Within r2SCAN+rVV10, C7H6AgI2NS in P21/c is found to have a S-site V_zz of 16.8 ×10²¹ V/m², an electric field gradient asymmetry η at the sulfur nucleus of 0.52, a S quadrupolar coupling constant C_Q (absolute value) of 28.2 MHz and a S NQR frequency ν_NQR (highest line) of 14.7 MHz.
Ag1 F6 Sr2 in P-1 was studied in r²SCAN, where its C11 equals 90.9 GPa, its C12 equals 35.9 GPa, its C13 equals 42.8 GPa, its C22 equals 103 GPa, its C23 equals 45.0 GPa and its C33 equals 102 GPa.
In(NH3)F3 in Aem2 was studied in r2SCAN+rVV10, where its V/N equals 10.6 Å^3/atom.
Bi1 O4 Pd2 in I41/a was studied in r²SCAN, where its plasma frequency ω_p equals 1.55 eV, its Fermi velocity v_F (rms) equals 1.54 ×10⁵ m/s, its ρ_0λ product equals 35.2 ×10⁻¹⁶ Ω m², its ħω_p,min equals 0.48 eV, its maximum plasma frequency equals 1.86 eV and its resistivity scaling figure of merit ρλ for the best axis equals 24.9 ×10⁻¹⁶ Ω m².
Eu5 I3 O10 Se2 in C2/m was studied in r²SCAN, where its electronic density of states N(E_F) with SO coupling equals 0.74 per eV per atom.
Within r²SCAN, Co6 Pa1 Si4 in P-6m2 is found to have an E_f of -0.52 eV per atom.
Within r²SCAN, Cu2 Ge1 Mn1 in P4/mmm is found to have an interband contribution to ε_2 at 0.5 eV of 41, an interband contribution to ε_2 at 0.75 eV of 45, an interband contribution to ε_2 at 1 eV of 61, an interband contribution to ε_2 at 1.25 eV of 38, an interband contribution to ε_2 at 1.5 eV of 28 and an interband contribution to ε_2 at 2 eV of 22.
Within r²SCAN, Ag1 In2 La1 in I4/mmm is found to have a La-site V_zz of 2.43 ×10²¹ V/m², an electric field gradient asymmetry η at the lanthanum nucleus of 0.00, a La quadrupolar coupling constant C_Q (absolute value) of 12.1 MHz, a La NQR frequency ν_NQR (highest line) of 2.59 MHz, an Ag-site V_zz of 0.45 ×10²¹ V/m² and an electric field gradient asymmetry η at the silver nucleus of 0.00.